We ran r2SCAN on N_i at the CoSi₂(111)/Ti(0001) CSL interface (Si-terminated CoSi₂) (lowest-energy site, 1 solute per 0.86 nm², 7:12 coincidence of surface cells, 10.9° rotation, Ti strained -2.2% and -2.2%) (remark: an idealized interface, with no sites tried inside the Ti; the partner has distorted; the host has moments that may be an artifact; the interface was relaxed in a higher electronic state) and found that its shortest N-Ti distance from the solute is 2.08 Å and its Voronoi atomic volume of segregated N is 9.2 Å3.